germanium-I, Ni on a lattice site, in its lowest form at each charge by HSE (remark: the spin is unsure) -> ΔE^f (q = 0, hydrostatic, ΔV/V_0 = -1.5%) -48 meV, ΔE^f (q = 0, hydrostatic, ΔV/V_0 = +1.5%) 43 meV, strain-induced shift in formation energy for the lowest-energy defect orientation, uniaxial stress along [110], -1% strain, q = 0 -86 meV, strain-induced shift in formation energy for the lowest-energy defect orientation, uniaxial stress along [110], +1% strain, q = 0 -6 meV
4H-silicon carbide in #186, Sc-on-Si substitution paired with a Si-on-C antisite defect, 4H polytype, charge 0, spin 1/2, on the quasi-cubic site of C and the quasi-cubic site of Si, about C3v symmetry, nucleus: Sc with 4 C at 2.07 to 2.28 Å and 4 Si at 2.53 to 2.63 Å, part of the defect, 2.53 Å from the atom with the most spin by r2SCAN on HSE06 geometries -> net spin within the atom's Voronoi cell 0.168 electrons
Nb-N cleavage by F⁻(aq) in NbO(OH)2-NHNbO(OH)2 (oxidized Nb nitride surface, cluster model), 3 further explicit waters, etchant at 1 mol/L, a path on which the metal first binds the new group by ωB97M-V/C-PCM//B3LYP-D4 (remark: this method missed its lab check; the metal has fewer neighbors than in many solids, so may react far more easily than its film; the metal may hold too few waters; ωB97M-V's barriers on metals are below measured ones; forms with a further bridge, which can be much lower, were left out) -> activation free energy at 25 °C (largest rise from the reactants or any earlier minimum) 16.1 kJ mol⁻¹, decadic logarithm of the Eyring–Polanyi rate per bond in s⁻¹ at 25 °C with etchant at 1 mol dm⁻³ 10.0
wurtzite ZnO in P63mc, Pt on Zn's site, net spin 1 μB at charge +1 and 0 μB at charge 0 by HSE (remark: the spin is unsure) -> trap level E_t − E_v (1+/0) 1.83 eV, trap depth E_c − E_t (1+/0) 0.71 eV
wurtzite-structure Al0.75Sc0.25N with 6.25% anion-site occupancy by oxygen and 2.08% charge-compensating metal-site vacancies, (0001) film at -1% biaxial strain, one quasi-random Al35Sc12N45O3 cell, lowest unconstrained path found for polarization reversal in 48 formula units by GGA-PBEsol (remark: not checked against measurements) -> polarization switching barrier 70.2 meV per formula unit
hydrogen-passivated Si(100)-2×1 surface with one H bonded to each dimer Si atom, reaction Si-H* + GaEt3 → Si-Et* + GaHEt2 (ligand's swap with surface hydrogen), 1.18 nm² cell by r2SCAN+rVV10 (remark: not checked against measurements) -> activation energy from the adsorbed state 1.09 eV, transition-state energy relative to the separated reactants 0.47 eV, backward activation energy from the adsorbed product complex 1.13 eV, overall activation energy (maximum energy increase from any state to any later state, including desorption) 1.09 eV
zirconium diboride in #191, vacancy-assisted Fe migration, on Zr's site, paired with a vacancy of Zr by r²SCAN -> QTAIM (Bader) net atomic charge of Fe at the saddle point 0.54 e, Fe magnetic moment at the saddle point 2.82 μ_B, relaxation volume at the saddle point -2.1 Å^3, closest Fe-B contact in the saddle-point configuration 2.29 Å, closest Fe-Zr contact in the saddle-point configuration 2.61 Å
aqueous species La(C2H3O2)(OH)(H2O)7⁺, capped square antiprismatic, singlet, ligand bound by 1 carboxyl O; ligand, in any protonation state: acetate by ωB97M-V/SMD//B3LYP-D4 with no outer waters -> La charge in Knizia's intrinsic atomic orbital scheme 1.68 e, summed intrinsic-atomic-orbital charge over the acetate ligand -0.66 e, sum of IAO atomic charges over the OH ligand -0.58 e, mean IAO partial charge on the H₂O ligands 0.08 e, IAO partial charge of the most positively charged hydrogen atom 0.425 e
monoclinic hafnium oxide, Nb-on-Hf substitution paired with a S-on-O substitution, charge -1, spin 1, on the O site with 3 Hf at a mean 2.08 Å, about C1 symmetry, nucleus: Hf with 6 O at 2.03 to 2.26 Å and 1 S at 2.53 Å, 3.48 Å from the atom with the most spin by r2SCAN on HSE06 geometries (remark: hardly checked against measurements for such a metal; the isotropic part lacks core polarization) -> isotropic component of the ¹⁷⁷Hf hyperfine tensor 14.1 MHz, ¹⁷⁷Hf anisotropic hyperfine parameter b (A∥ = a + 2b) 0.41 MHz
Ti(NMe2)4 adsorbed on bare rutile TiO2(110), coverage 0.87 per nm², intact by HSE06-D3//r2SCAN+rVV10 (remark: not checked against measurements; partly dissociated, with a bond stretched by over 18%; depends on the slab's thickness; at best metastable, as a reacted form is lower in r2SCAN+rVV10) -> adsorption energy, negative when adsorption is favourable -1.62 eV
monoclinic zirconia, Se-on-O substitution, on the O site with 4 Zr neighbours at a mean 2.21 Å, net spin 0 μB at charge +4 and 1 μB at charge +3, in a metastable form at charge +3 by HISS (remark: it has rearranged away from the named sites; one charge is never the lowest (negative U); the carrier changes its orbital on the way; such barriers missed their lab check, and real ones can be far lower) -> ΔE_b for e⁻ capture (Marcus), initial charge state +4 0.03 eV
clean (111) surface of rhodium, band of the C-C stretch of CH3 bonded to C (one mode per cell) at the reacting site before the step Et* + H* → C2H6 (earlier: C2H6 dissociates at a bond to H), 1.0 nm² cell by r2SCAN+rVV10 (remark: such values missed their lab check in r2SCAN+rVV10) -> harmonic normal-mode frequency 1011 cm⁻¹
gaseous SiF(OH), name: fluoro(hydroxo)silicon by binary-encounter-Bethe (BEB) theory on G0W0 levels//ωB97X-D3(BJ) (remark: not checked against measurements) -> total electron-impact ionization cross section at 12 eV 0.195 Å², total electron-impact ionization cross section at 15 eV 0.688 Å², total electron-impact ionization cross section at 20 eV 1.83 Å², total electron-impact ionization cross section at 30 eV 3.70 Å², total electron-impact ionization cross section at 50 eV 5.39 Å², total electron-impact ionization cross section at 70 eV 5.91 Å²
amorphous oxide with a metal composition of In:Ga:Zn = 2:1:1, O atom (bonded to 3 In and 1 Ga; 3.14 Å from the defect) at interstitial H (charge -1; as H on metal; nearest metals In at 1.8 Å, In at 2.7 Å, Zn at 2.8 Å, Zn at 2.9 Å and Zn at 3.5 Å) by HSE06 on r2SCAN geometries (remark: such values missed their lab check; a learned potential made the glass; usually not the lowest form at this charge) -> oxygen-17 quadrupolar coupling C_Q -1.55 MHz
cubic cadmium telluride, Na-on-Cd substitution paired with a vacant Te site, charge -1, atom: Na with 3 Te at 3.04 to 3.07 Å and 2 Cd at 3.53 Å, part of the defect by r²SCAN -> ground-state Bader charge of Na 0.83 e
hydroxylated α-Al2O3(0001), with 15.3 bridging OH per nm², band of the rock of CH3 bonded to C (mixed with the twist of CH2 bonded to C and Zn; the higher in wavenumber of 2 such; one mode per cell) at the reacting site after the step O-SiMe3* + ZnEt2 → O-ZnEt* + SiMe3Et (earlier: SiMe3(NMe2) binds at O-H and loses NMe2 as HNMe2), 1.4 nm² cell by GGA-PBEsol (remark: such values missed their lab check in r2SCAN+rVV10; another conformer than in r2SCAN+rVV10; the product may have lower forms) -> harmonic normal-mode frequency 1202 cm⁻¹
Al(CH3)3 adsorbed on (111)-oriented, Al/Sc-terminated Al3Sc after prior adsorption of 8.6 CH3 per nm², 1.16 nm² cell by rev-vdW-DF2 -> longest Al-C bond length in the adsorbate 1.98 Å
clean (110) surface of Ta, reaction MoF6 → MoF5* + F* (dissociative adsorption), 1.23 nm² cell by rev-vdW-DF2//r2SCAN+rVV10 (remark: not checked against measurements; other bonds change too; the path was followed in a higher electronic state) -> reaction energy from separated reactants to product -3.09 eV
wurtzite aluminum nitride in #186, Mg-on-Al substitution paired with a H interstitial, charge +1, spin 1/2, about Cs symmetry, nucleus: N with 3 Al at 1.85 to 1.88 Å and 1 Mg at 1.98 Å, 3.29 Å from the atom with the most spin, mean of 2 alike by HSE -> ¹⁴N A-tensor eigenvalue of smallest magnitude -0.69 MHz, nitrogen-14 hyperfine interaction tensor eigenvalue with the middle absolute value -0.70 MHz, A(¹⁴N) principal value (largest in magnitude) 8.95 MHz, core-polarization contribution to the ¹⁴N isotropic hyperfine coupling constant -3.15 MHz
bare W(110), one impact of a neutral 50 eV Ar atom, incident along the normal, on a line that passes 1.57 Å from W at the top and 1.69 Å from W at the top, slab at 0 K by RPBE molecular dynamics (remark: not checked against measurements; one trajectory, not a mean) -> number of slab bonds that remain broken 0.00
HZO in #7, Ta-on-Hf substitution paired with a H interstitial, polar orthorhombic phase, Hf and Zr in alternate (001) planes, charge -1, C1 symmetry, local vibrational mode: the highest of 3, mainly a stretch of Ta-H by r²SCAN -> H→D isotope shift of the defect's harmonic vibrational frequency -477.4 cm⁻¹, ratio of harmonic wavenumbers before and after replacing the H atom in the defect with deuterium 1.404
(Sc, W) co-doped monoclinic HfO2 (P21/c) with 12.5% Sc and 6.25% W on the cation sites, stress-free, one quasi-random Hf26Sc4W2O64 cell by HSE (remark: not checked against measurements) -> calculated electronic band gap (counting any defect levels) 3.82 eV
zinc-blende gallium arsenide, N-on-As substitution paired with an O-on-As substitution, charge 0, spin 1/2, about Cs symmetry, nucleus: As with 4 Ga at 2.44 to 2.55 Å, 2.55 Å from the atom with the most spin, mean of 2 alike by HSE (remark: this charge is never the stable one) -> ⁷⁵As NQCC 27.4 MHz, asymmetry of the EFG tensor 0.78, net spin within the atom's Voronoi cell 0.074 electrons, s-projected spin magnetization within the atom's PAW sphere 0.007 electrons, p-projected spin magnetization within the atom's PAW sphere 0.032 electrons, d contribution to the site's PAW-sphere spin magnetisation 0.001 electrons
gaseous SiMe2(nPr), name: dimethyl(propyl)silicon by G0W0@ωB97X-D3(BJ)//ωB97X-D3(BJ) (remark: not checked against measurements) -> binding energy of the occupied level numbered 7 from the HOMO, degenerate sets counted once 13.8 eV, binding energy of the occupied level numbered 8 from the HOMO, degenerate sets counted once 14.3 eV, binding energy of the occupied level numbered 9 from the HOMO, degenerate sets counted once 14.7 eV, binding energy of the occupied level numbered 10 from the HOMO, degenerate sets counted once 15.2 eV, binding energy of the occupied level numbered 11 from the HOMO, degenerate sets counted once 16.0 eV, binding energy of the occupied level numbered 12 from the HOMO, degenerate sets counted once 19.4 eV
zinc selenide in #216, N_Se at the Se core of the 30° Shockley partial dislocation, Burgers vector 1/6⟨112⟩, line along ⟨110⟩, glide plane (111), lowest core structure found, one defect per 16.0 Å of line by r²SCAN -> shortest bond length of N at the dislocation core in the +1 charge state 1.94 Å, Löwdin charge on N at the dislocation core in charge state +1 -1.63 e, core-centre distance of the minimum-energy site, charge +1 3.8 Å, percentage excess in Voronoi volume, in the pristine core, at its preferred site in charge state +1 -2.4 %
(111) face of bare aluminum, ordered monolayer of the phosphonic acid C18H39O3P (R-PO(OH)2 → RPO3* + H2, R = octadecyl), 4.15 molecules per nm², 2 per cell by optB88-vdW on rev-vdW-DF2 geometries (remark: not checked against measurements; noisy by about 0.05 eV) -> work function Φ of the uncoated substrate 4.21 eV
non-crystalline In2O3, In atom (neighbours O at 2.12, 2.18, 2.29, 2.31 and 2.63 Å; H at 1.72 Å; nearest metal In at 3.38 Å; 1.72 Å from the defect) at interstitial H (charge -1; as H on metal; nearest metals In at 1.7 Å, In at 3.1 Å, In at 3.1 Å, In at 3.2 Å and In at 3.5 Å) by HSE06 on r2SCAN geometries (remark: such values missed their lab check, which had only other elements; a learned potential made the glass; usually not the lowest form at this charge; includes a lasting rearrangement of the glass) -> C_Q (e²qQ/h) of ¹¹⁵In -505 MHz, asymmetry η_Q of the quadrupole coupling tensor 0.47
zirconium silicate in #141, F-on-O substitution paired with a vacant Si site, charge 0, spin 1/2, about Cs symmetry, nucleus: Si with 4 O at 1.62 to 1.64 Å, 4.33 Å from the atom with the most spin, mean of 2 alike by PBEsol on HSE06 geometries -> net spin within the atom's Voronoi cell 0.000 electrons
CHCHCC* on Al/Cu-terminated η2-CuAl(001), Miller indices in the b < c < a setting by rev-vdW-DF2 -> net QTAIM charge on the adsorbate -1.76 e, work function change upon adsorption at one adsorbate per 1.23 nm² 0.08 eV, maximum harmonic vibrational wavenumber of the adsorbate 3033 cm⁻¹
ZnO in the layered hexagonal phase constrained to stay flat, with Se replacing 2.08% of the anions, stress-free, Zn48O47Se cell by GGA-PBEsol (remark: the same calculation in HSE06 missed its lab check) -> calculated electronic band gap (counting any defect levels) 0.62 eV
amorphous ternary oxide containing gallium and zinc in a mole ratio of 1 to 2, O atom (bonded to 3 Ga; 2.02 Å from the defect) at an O vacancy (charge 0; the missing O was bonded to 3 Ga; nearest metals Ga at 1.4 Å, Ga at 1.7 Å, Ga at 2.4 Å, Zn at 3.4 Å and Zn at 3.7 Å) by LAK on r2SCAN geometries (remark: such values missed their lab check; a learned potential made the glass; includes a lasting rearrangement of the glass) -> oxygen-17 quadrupolar coupling C_Q 5.08 MHz
gas-phase reaction MoO2I2 + H2O2 → MoO2(OOH)I + HI by transition-state theory with Eckart tunneling on PBE0-D3(BJ)//ωB97X-D3(BJ) (remark: the same calculation in ωB97M-V missed its lab check on rates) -> log₁₀ of the second-order rate constant (cm³ molecule⁻¹ s⁻¹) in the infinite-pressure limit at 100 °C -20.8, log₁₀ of the second-order rate constant (cm³ molecule⁻¹ s⁻¹) in the infinite-pressure limit at 200 °C -19.6, log₁₀ of the second-order rate constant (cm³ molecule⁻¹ s⁻¹) in the infinite-pressure limit at 300 °C -18.7, log₁₀ of the second-order rate constant (cm³ molecule⁻¹ s⁻¹) in the infinite-pressure limit at 400 °C -18.1